## EuC2 (I4/mmm)
mBEEF results
D(E) averaged from about 0.4 eV below to about 0.4 eV above E_F: 1.767 states/eV per atom
spin polarization ratio near the Fermi energy: 94.48 %
largest local spin magnetic moment μ_spin: 6.558 Bohr magnetons

## TiNb3C2N2 (I4/mmm), (100) surface, 10.9 Å film
HSE06 results
theoretical bandgap: 0.00 eV

## MgY2Ag (P4/mmm), (110) surface, 13.0 Å film
PBEsol results
vacuum work function: 3.56 eV

## Sc4PTeS2 (Imma)
PET-MAD-S 1.6 (machine-learned potential) results
shear modulus (VRH average): 49.77 GPa
VRH Young's modulus: 125.2 GPa
highest Gamma-point phonon wavenumber of the calculated cell: 349.2 cm⁻¹
ν_H: 0.258
polycrystalline longitudinal sound velocity: 6.065 km s⁻¹
S-wave velocity of the polycrystalline material: 3.466 km s⁻¹

## CaIr2RhAl4(10-10) (R-3m), 6.1-Å-thick slab
HSE06 results
D(E) averaged from about 0.2 eV below to about 0.2 eV above E_F: 0.290 states/eV per atom

## KGeVCl6(11-20) (P312), 6.5-Å-thick slab
r²SCAN+rVV10 results
surface energy: 0.13 J/m^2

## W2OF8 (C2/m), neutral F vacancy (site 3 of 3), 33-atom cell, from the pure elements
HSE06 results
remark: doubtful: it includes the strain energy of another functional's geometry
defect formation enthalpy ΔH_f: 4.96 eV

## Mg3SbAs5 (Cc)
SOGGA results
remark: doubtful: it includes the strain energy of another functional's geometry
formation energy referenced to the Cmce phases of MgSb2 and MgAs2: 12.94 meV per atom

## SrPb2F6 (Immm)
r²SCAN+rVV10+SOC results
E_f: -3.06 eV per atom

## Al4GaP3As2(010) (Cm), 3.9-Å-thick slab
HSE06 results
theoretical E_g (direct): 2.864 eV

## Pd7SnP2Te2 (I4/mmm)
LDA results
remark: doubtful: it includes the strain energy of another functional's geometry
E_f: -0.47 eV per atom

## Ru3Ir (Imm2)
PBEsol results
E_f: -0.04 eV per atom